Calculated properties

near-interface O interstitial in the o-Hf₀.₅Zr₀.₅O₂(100)/a-Al₂O₃ stack (d = 4.1 Å from interface 1 into a-Al₂O₃, bonding: 3 Al (q = 0), 3 Al (q = -2)) was studied in HSE (remark: one site in one model), where its net spin moment (charge state -2) equals 0.00 μB, its length of the O atom's shortest bond, to Al (charge state -2) equals 1.763 Å and its intrinsic atomic orbital (IAO) charge of the O atom (charge state -2) equals -0.91 e.
Within HSE06+D3(BJ), the V_S + 2F defect close to the a-HfO₂/1L-WS₂ interface (1.5 Å from interface 1 in monolayer WS₂) (remark: one site in one model) is found to have a net spin moment (charge state +1) of 1 μB and a largest Hirshfeld spin of one atom, on O (charge state +1) of 0.64 μB.
an O vacancy near the interface of ZrO2/SiO2 on Si(001) (3.7 Å into the amorphous ZrO2 from interface 3, the second interface of SiO2 with ZrO2, at a site bonded to 3 Zr) was studied in HSE (remark: one site in one model), where its net spin moment (charge state 0) equals 0.00 μB and its shortest distance across the vacancy, Zr-Zr (charge state 0) equals 3.14 Å.
one Cl atom on freestanding graphene bearing a divacancy whose 4 pore-rim carbon atoms have been exchanged for N (at its landing site) was studied in HSE06-D3(BJ) on r2SCAN+rVV10 geometries, where its net spin moment equals 1 μB.
Within HSE, an O vacancy with added N near the interface of amorphous HfO2 on amorphous In3GaZn2O8 (0.5 Å into the amorphous In3GaZn2O8 from interface 1) (remark: one site in one model; the passivant doesn't stay bonded at the defect) is found to have a net spin moment (charge state +5) of 0.00 μB, a length of the N atom's shortest bond, to O (charge state +5) of 1.229 Å and an intrinsic atomic orbital (IAO) charge of the N atom (charge state +5) of 0.32 e.
a regular As-As bond with added H and F near the interface of Al2O3 on As-terminated In0.5Ga0.5As(001) (1.2 Å below the upper Al₂O₃/As-terminated In₀.₅Ga₀.₅As(001) interface (interface 1), in the In₀.₅Ga₀.₅As) was studied in HSE (remark: one site in one model), where its net spin moment (charge state 0) equals 0.00 μB.
an individual S atom on a suspended single-layer h-BN membrane with an isolated boron monovacancy (at the transition state for permeation) was studied in rev-vdW-DF2 on r2SCAN+rVV10 geometries, where its net spin moment equals 1 μB.
Within HSE, an O vacancy near the SiO₂-on-Si(001) interface after H addition to the defect (5.3 angstroms inside the SiO₂ (amorphous) from interface 1) (remark: one site in one model) is found to have a net spin moment (charge state +1) of 0.00 μB, a length of the H atom's shortest bond, to Si (charge state +1) of 1.620 Å and an intrinsic atomic orbital (IAO) charge of the H atom (charge state +1) of -0.25 e.
S on N's site with added H near the interface of Al2O3 on GaN(0001) (interface 1 (Al₂O₃ on Ga-polar GaN(0001)), 4.1 Å into the GaN) was studied in HSE (remark: one site in one model), where its net spin moment (charge state +1) equals 1 μB and its largest Hirshfeld spin of one atom, on Ga (charge state +1) equals 0.31 μB.
Within r2SCAN+rVV10, one Kr atom on free-standing monolayer h-BN with a triangular 16-atom hole (ten B and six N) whose 12 rim atoms are replaced by O (in its physisorption well on the upper side, the relaxed defect's two sides differing and one being called the upper) is found to have a net spin moment of 0.00 μB.
a V_S–Cl complex near the a-SiO₂/1L-MoS₂ interface (1.5 Å from interface 1 in monolayer MoS₂) was studied in HSE06+D3(BJ) (remark: one site in one model), where its net spin moment (charge state -1) equals 2 μB, its length of the Cl atom's shortest bond, to Mo (charge state -1) equals 2.491 Å, its intrinsic atomic orbital (IAO) charge of the Cl atom (charge state -1) equals -0.32 e and its largest Hirshfeld spin of one atom, on Mo (charge state -1) equals 0.76 μB.
interstitial O near the interface of amorphous HfO2 on monolayer MoS2 (0.0 Å into the monolayer MoS2 from interface 2, bonded to 1 Hf + 1 S at charge 0, bonded to 1 Hf + 1 S at charge -2) was studied in HSE06+D3(BJ) (remark: one site in one model), where its net spin moment (charge state -1) equals 1 μB, its length of the O atom's shortest bond, to S (charge state -1) equals 1.557 Å, its intrinsic atomic orbital (IAO) charge of the O atom (charge state -1) equals -0.82 e and its largest Hirshfeld spin of one atom, on Mo (charge state -1) equals 0.22 μB.
Within HSE, oxygen interstitial near the heterointerface of an amorphous Al₂O₃ film on amorphous SiO₂ (d = 5.5 Å from interface 2 into a-Al₂O₃, bonding: 1 O (q = +2), 2 Al (q = -2)) (remark: one site in one model) is found to have a net spin moment (charge state +1) of 1 μB, a length of the O atom's shortest bond, to O (charge state +1) of 1.298 Å, an intrinsic atomic orbital (IAO) charge of the O atom (charge state +1) of -0.21 e and a largest Hirshfeld spin of one atom, on O (charge state +1) of 0.49 μB.
Within HSE, the C interstitial near the SiO₂/4H-SiC(1-100) interface (1.2 Å deep in a-SiO₂ from interface 2, 1 C + 3 Si bonded in charge state +2, 4 Si bonded in charge state -2) (remark: one site in one model; the defect moves or rebonds away from this site) is found to have a net spin moment (charge state +1) of 1 μB, a length of the C atom's shortest bond, to Si (charge state +1) of 1.837 Å, an intrinsic atomic orbital (IAO) charge of the C atom (charge state +1) of -1.11 e and a largest Hirshfeld spin of one atom, on C (charge state +1) of 0.57 μB.
Within HSE, an O vacancy decorated with NH near the interface of amorphous HfO₂ on amorphous In₂O₃ (2.0 angstroms inside the HfO₂ (amorphous) from interface 1) (remark: one site in one model; the passivant doesn't stay bonded at the defect; the defect moves or rebonds away from this site) is found to have a net spin moment (charge state +6) of 0.00 μB.
an O vacancy with added H near the interface of monoclinic HfO2(001) on amorphous SiO2 (0.6 Å into the amorphous SiO2 from interface 1) was studied in HSE (remark: one site in one model; its rebonding leaves an atom further out short of a bond), where its net spin moment (charge state -1) equals 0.00 μB, its length of the H atom's shortest bond, to Si (charge state -1) equals 1.660 Å and its intrinsic atomic orbital (IAO) charge of the H atom (charge state -1) equals -0.25 e.
Within HSE, oxygen vacancy near the GeO₂/Ge(001) interface (0.4 Å from interface 1 in a-GeO₂, coordinated by 2 Ge) (remark: one site in one model) is found to have a net spin moment (charge state +2) of 0.00 μB and a shortest distance across the vacancy, Ge-Ge (charge state +2) of 5.22 Å.
a vacancy on the Si site near the Al₂O₃-on-4H-SiC(0001) interface (in 4H-SiC, 1.4 Å from C-face Al₂O₃/4H-SiC(000-1) interface 2, site coordinated by 4 C) was studied in HSE (remark: one site in one model; the defect moves or rebonds away from this site), where its net spin moment (charge state +2) equals 0.00 μB and its shortest distance across the vacancy, C-C (charge state +2) equals 1.51 Å.
Within HSE, substitutional Te on the Se site of freestanding single-layer Janus WSSe (2H phase) (remark: such sites, shapes and spins missed their lab check) is found to have a net spin moment (charge 0) of 0.0 μB, a distance from the Te atom to its nearest neighbour, W (charge 0) of 2.70 Å and a Bader charge of the Te atom (charge 0) of -0.24 e.
Within HSE, B on Si's site with added H near the interface of Si3N4 on Si(001) (0.7 Å into the Si from interface 1) (remark: one site in one model) is found to have a net spin moment (charge state +1) of 1 μB and a largest Hirshfeld spin of one atom, on Si (charge state +1) of 0.19 μB.
a Si vacancy near the interface of Si2N2O on Si(001) (3.5 Å into the Si from interface 2, at a site bonded to 4 Si) was studied in HSE (remark: one site in one model; its rebonding leaves an atom further out short of a bond), where its net spin moment (charge state +1) equals 1 μB, its shortest distance across the vacancy, Si-Si (charge state +1) equals 2.42 Å and its largest Hirshfeld spin of one atom, on Si (charge state +1) equals 0.50 μB.
Within HSE, N on O's site near the interface of amorphous Al2O3 on amorphous InGa3Zn2O8 (1.2 Å into the amorphous Al2O3 from interface 1, at a site bonded to 2 Al + 1 Ga) (remark: one site in one model) is found to have a net spin moment (charge state +2) of 1 μB, a length of the N atom's shortest bond, to O (charge state +2) of 1.352 Å, an intrinsic atomic orbital (IAO) charge of the N atom (charge state +2) of -0.32 e and a largest Hirshfeld spin of one atom, on N (charge state +2) of 0.62 μB.
Within HSE, interstitial H near the interface of SiO2 on the polar faces of Al0.25Ga0.75N (0.0 Å into the amorphous SiO2 from interface 2, the N face, (000-1), of Al0.25Ga0.75N against SiO2, bonded to 1 O at charge +1, bonded to 1 N at charge -1) (remark: one site in one model; its depth differs with its charge) is found to have a net spin moment (charge state +1) of 0.00 μB, a length of the H atom's shortest bond, to O (charge state +1) of 0.968 Å and an intrinsic atomic orbital (IAO) charge of the H atom (charge state +1) of 0.44 e.
Within HSE, an interstitial H atom near the interface of a HfO₂ layer on Ge(001) (Δz = 3.9 Å into Ge from interface 1 (top (001) face, Ge against HfO₂), 1 Ge bonded in the +1 state, 1 Ge in the -1 state) (remark: one site in one model; its depth differs with its charge) is found to have a net spin moment (charge state +1) of 0.00 μB, a length of the H atom's shortest bond, to Ge (charge state +1) of 1.556 Å and an intrinsic atomic orbital (IAO) charge of the H atom (charge state +1) of -0.04 e.
Ag-for-Pd substitution in suspended single-layer penta-PdS₂ was studied in HSE (remark: such sites, shapes and spins missed their lab check), where its net spin moment (charge +1) equals 0.0 μB, its distance from the Ag atom to its nearest neighbour, S (charge +1) equals 2.40 Å, its Bader charge of the Ag atom (charge +1) equals 0.56 e, its net spin moment (charge 0) equals 1 μB, its distance from the Ag atom to its nearest neighbour, S (charge 0) equals 2.46 Å and its Bader charge of the Ag atom (charge 0) equals 0.54 e.
one P atom on a free-standing h-BN monolayer with a single-hexagon pore (six atoms removed), each of the 6 pore-edge atoms saturated by one H (at its landing site) was studied in RPBE-D3(0) on r2SCAN+rVV10 geometries, where its net spin moment equals 1 μB.
a Ge vacancy near the interface of SiO2 on Si0.75Ge0.25(110) strained to Si (2.8 Å into the Si0.75Ge0.25 from interface 1, at a site bonded to 4 Si) was studied in HSE (remark: one site in one model; the defect moves or rebonds away from this site; its rebonding leaves an atom further out short of a bond), where its net spin moment (charge state -3) equals 1 μB, its shortest distance across the vacancy, Si-Si (charge state -3) equals 2.37 Å and its largest Hirshfeld spin of one atom, on Si (charge state -3) equals 0.28 μB.
an O interstitial near the HfO₂/GaN(0001) interface (5.4 Å into the GaN from interface 2, the N face, (000-1), of GaN against HfO2, bonded to 4 Ga at charge +2, bonded to 2 Ga + 1 N at charge 0) was studied in HSE (remark: one site in one model; the defect moves or rebonds away from this site), where its net spin moment (charge state +2) equals 2 μB, its length of the O atom's shortest bond, to Ga (charge state +2) equals 1.951 Å, its intrinsic atomic orbital (IAO) charge of the O atom (charge state +2) equals -0.70 e and its largest Hirshfeld spin of one atom, on N (charge state +2) equals 0.73 μB.
Within HSE06+D3(BJ), an O vacancy with added NH near the interface of amorphous HfO2 on monolayer WSe2 (2.0 Å into the amorphous HfO2 from interface 1) (remark: one site in one model) is found to have a net spin moment (charge state 0) of 0.00 μB.
Within HSE, an O-vacancy–2H complex near the interface of an orthorhombic Hf₀.₅Zr₀.₅O₂(100) layer on amorphous SiO₂ (in orthorhombic Hf₀.₅Zr₀.₅O₂, 1.8 Å from interface 1) (remark: one site in one model) is found to have a net spin moment (charge state +1) of 1 μB and a largest Hirshfeld spin of one atom, on H (charge state +1) of 0.25 μB.
Within HSE, an O vacancy with added N near the interface of amorphous Al2O3 on β-Ga2O3(-201) (1.1 Å into the β-Ga2O3 from interface 1) (remark: one site in one model) is found to have a net spin moment (charge state +1) of 0.00 μB, a length of the N atom's shortest bond, to O (charge state +1) of 1.494 Å and an intrinsic atomic orbital (IAO) charge of the N atom (charge state +1) of -0.48 e.
A Si dangling bond (backed by three Si, a centre of the Pb family) with added F near the interface of (110)-oriented Si with a HfO₂/SiO₂ stack on top (distance from interface 4 0.6 Å, within Si, underside (110) face adjoining SiO₂) was studied in HSE (remark: one site in one model), where its net spin moment (charge state 0) equals 0.00 μB, its length of the F atom's shortest bond, to Si (charge state 0) equals 1.615 Å and its intrinsic atomic orbital (IAO) charge of the F atom (charge state 0) equals -0.55 e.